Computed values

When a vacancy on the oxygen sublattice next to interstitial hydrogen in monoclinic ZrO2 (charge -1, on the O site with 4 Zr at 2.15 to 2.27 Å, atom: Zr with 1 H at 1.99 Å and 6 O at 2.09 to 2.29 Å, 2.0 Å from the defect) is calculated with HSE06 ΔSCF on r2SCAN geometries (remark: such values missed their lab check, which had only other elements), the Zr 3d binding energy shift with respect to the pristine bulk is -1.72 eV.

When a Zr atom (bonded to 6 O at 2.03 to 2.29 Å and 1 H at 2.15 Å; bonded to the added H; 1.1 Å into the orthorhombic Hf0.5Zr0.5O2 from the interface) at interstitial H (charge -1; 0.4 Å into the amorphous SiO2 from the interface) in a stack of o-Hf0.5Zr0.5O2(100)/a-SiO2 heterostructure is calculated with r2SCAN ΔSCF on HSE06 geometries (remark: atoms' shifts narrowly missed their lab check; one small model of the interface; the alloy is an ordered stand-in), the core-level Zr 3d binding-energy shift (relative to the mean line inside the orthorhombic Hf0.5Zr0.5O2 without the defect) is -0.23 eV.

When a vacancy on the oxygen sublattice next to a vacancy on the oxygen sublattice in HfZrO4 [Pc] (polar orthorhombic phase, Hf and Zr in alternate (001) planes, charge +2, on the O site with 2 Hf at 2.04 to 2.13 Å and 1 Zr at 2.17 Å and the O site with 2 Hf at 2.12 to 2.24 Å and 2 Zr at 2.15 to 2.26 Å, atom: Zr with 6 O at 2.04 to 2.24 Å, 2.2 Å from the defect) is calculated with r2SCAN ΔSCF (remark: such values missed their lab check, which had only other elements), the Zr 3d binding energy shift with respect to the pristine bulk is -0.95 eV, the Zr 3d BE shift due to initial-state effects, relative to the perfect lattice is -0.39 eV and the final-state term of the Zr 3d CLS (referenced to the defect-free bulk) is -0.56 eV.

When zirconium substituting for silicon next to a vacancy on the oxygen sublattice in α-quartz SiO2 (charge 0, atom: Zr with 3 O at 1.92 to 1.94 Å, part of the defect) is calculated with r2SCAN ΔSCF (remark: such values missed their lab check, which had only other elements), the Zr 3d core-level binding energy shift relative to substitutional Zr on the Si site in charge state 0 is -0.21 eV, the Zr 3d initial-state CLS vs. Zr_Si (q = 0) is 0.22 eV and the final-state contribution to the Zr 3d core-level shift relative to Zr on the Si site in charge state 0 is -0.43 eV.